DFT results

a wurtzite-type Al0.67Sc0.33N(0001) capacitor with Ti-terminated TiN(111) electrodes at zero bias (8 cation planes thick, ordered alloy with zigzag chains of the rarer cation, rock-salt TiN strained to fit the film, abrupt single-domain model, with Nb in place of the metal of the electrode's first plane at its top interface, at the bottom electrode) was studied in LDA on r2SCAN+rVV10 geometries (remark: the same calculation in r2SCAN+rVV10 missed its lab check; the electrode is strained by up to 5.6%; includes any change in the interface's bonding), where its change in the electron barrier on polarization switching (pointing away from the electrode minus toward it) equals -0.94 eV.
Within HSE06 ΔSCF on r2SCAN geometries, an In atom (with a share of the trapped electrons; neighbours O at 2.18, 2.22, 2.37, 2.38 and 2.52 Å; nearest metal Ga at 2.72 Å; 3.42 Å from the defect) at an O vacancy holding one H (charge -1; as H on metal; the missing O was bonded to 2 In and 1 Ga; nearest metals Ga at 1.9 Å, In at 2.1 Å, In at 2.3 Å, In at 3.2 Å and Ga at 3.3 Å) in amorphous In-Ga oxide (In:Ga = 2:1) (remark: not checked against measurements; a learned potential made the glass; metals trap two of the electrons, and in HSE06 such forms are almost never as stable as charge +1; without the cell's charged background, about 0.2 eV higher per unit of positive charge) is found to have a core-level In 3d binding-energy shift (relative to its element's mean in the defect-free film) of -0.31 eV.
interstitial H near the interface of SiO2 on the polar faces of 4H-SiC (model 3) (2.0 Å into the amorphous SiO2 from interface 2, the C face, (000-1), of 4H-SiC against SiO2, bonded to 1 C at charge +1, bonded to 1 C at charge -1, Fermi level at the VBM of 4H-SiC, against H2 molecules) was studied in HISS (remark: one site in one model; includes a wider rearrangement of the stack; its rebonding leaves an atom further out short of a bond; the H stays a proton, with its electrons on the stack's own atoms; not checked against measurements), where its formation energy (charge 0) equals 0.94 eV.
C on O's site next to Zr on Hf's site in monoclinic HfO2 (P21/c) (charge -1, spin 1/2, on the O site with 4 Hf at a mean 2.20 Å, about C1 symmetry, nucleus: Zr with 6 O at 2.06 to 2.30 Å and 1 C at 2.18 Å, part of the defect, 2.18 Å from the atom with the most spin) was studied in r2SCAN on HSE06 geometries (remark: this charge is never the stable one), where its quadrupole coupling eQVzz/h of ⁹¹Zr equals -24.0 MHz and its net spin on the atom (in its Voronoi cell) equals 0.028 electrons.
Within r2SCAN + one-dimensional multiphonon theory with HSE06 coupling, the (Va_{Ga} + F_{i}) complex in gallium mononitride (GaN) (total magnetic moment 2 μB for q = 0 and 1 μB for q = -1) (remark: the same atoms are lower as another defect; the spin is unsure; from an extrapolated curve; such values missed their lab check badly, and real capture can be far faster) is found to have a direct multiphonon capture cross-section at 300 K (electron capture at charge 0) of 7.9e-21 cm².
Within PBE0-D3(BJ)//ωB97X-D3(BJ), the gas-phase exchange reaction of (TMEDA)NiCl2 with SiH(CH3)3 yielding (TMEDA)NiHCl and SiCl(CH3)3 (tmeda: tetramethylethylenediamine) (remark: not checked against measurements; a ground state's spin is unsure) is found to have a reaction enthalpy at 298 K of 54.6 kJ/mol.
An Y_{Ta} center in tantalum(III) nitride (TaN) (P-62m, hexagonal) (lowest-energy inequivalent site, rich limits bounded by the elemental phases or spontaneous vacancy formation, competing compounds not considered) was studied in PBEsol on r2SCAN geometries (remark: not checked against measurements; may not be converged with the cell's size), where its solution energy (Ta-rich, Y from bulk Y) equals -0.49 eV and its solution energy (N-rich, Y from bulk Y) equals -3.18 eV.
Co on Si's site in Si2N2O (Cmc21) (charge 0, spin 5/2, about C1 symmetry, nucleus: Si with 1 O at 1.62 Å and 3 N at 1.71 to 1.73 Å, 3.06 Å from the atom with the most spin) was studied in r2SCAN on HSE06 geometries (remark: the isotropic part lacks core polarization), where its isotropic ²⁹Si hyperfine coupling a equals -1.61 MHz and its axial ²⁹Si hyperfine coupling b (A∥ = a + 2b) equals -0.61 MHz.
The (W_{Hf} + H_{i}) complex in hafnium zirconate (HfZrO4) (Pc, monoclinic) (polar orthorhombic phase, Hf and Zr in alternate (001) planes, charge +1, spin 1, about C1 symmetry, nucleus: O with 1 H at 0.97 Å, 1 W at 2.13 Å, 1 Hf at 2.27 Å and 1 Zr at 2.36 Å, 2.13 Å from the atom with the most spin) was studied in r2SCAN on HSE06 geometries, where its quadrupole coupling eQVzz/h of ¹⁷O equals -5.79 MHz and its net spin on the atom (in its Voronoi cell) equals 0.046 electrons.
Within r2SCAN on HSE06 geometries, the (Hf_{Si} + Sn_{Si}) complex in alpha-quartz silicon(IV) oxide (charge +1, spin 1/2, about C1 symmetry, nucleus: O with 1 Si at 1.61 Å and 1 Hf at 1.89 Å, 2.54 Å from the atom with the most spin) (remark: in a test radical the isotropic part was over 25% off the all-electron value) is found to have an isotropic ¹⁷O hyperfine coupling a of -8.84 MHz and an axial ¹⁷O hyperfine coupling b (A∥ = a + 2b) of -9.36 MHz.
Within HSE06 (partly with r2SCAN force constants) + T-matrix and Boltzmann transport, a N_{i} center in 3C-carborundum (F-43m, cubic) (charge state +1, 2 unpaired electrons, free-carrier scattering neglected, defect concentration 1 × 10²⁰ cm⁻³) (remark: the same calculation in r2SCAN missed its lab check on dopants that give free carriers; the defect's scattering is probably a little low; leaves out scattering by the defect's spin or reorientation; may not be converged in the phonon mesh; from a small supercell, whose images affect the defect strongly) is found to have a lattice thermal conductivity at 300 K (free paths limited by boundaries to 20 nm) of 31.8 W/(m K), a lattice thermal conductivity at 300 K (free paths limited by boundaries to 100 nm) of 72.1 W/(m K) and a lattice thermal conductivity at 300 K (free paths limited by boundaries to 1000 nm) of 129 W/(m K).
Within RPBE//rev-vdW-DF2, the reaction HCOOH* → COOH* + H* on Ru(0001) precovered with 5.9 CO per nm² (1.02 nm² cell) (remark: the barrier may be too high, as the path starts above the reactants' lowest state; any barrier to entering the layer is left out) is found to have an energy of the transition state relative to the gas-phase reactant of 0.77 eV.